Calculated properties

[r2SCAN] TaAg3Te3Se (R3m): temperature derivative of the energy gap near 300 K at constant lattice parameters, from r2SCAN lattice dynamics = -0.297 meV/K
[r2SCAN] MgNbRhZn (F-43m), (100) surface (remark: may be polar): surface energy σ = 1.89 J/m2
[PBEsol] RhAc (P63/mmc): computed energy gap = 0.00 eV
[r2SCAN] GaNi2Ge3 (R3m): formation energy = -0.20 eV per atom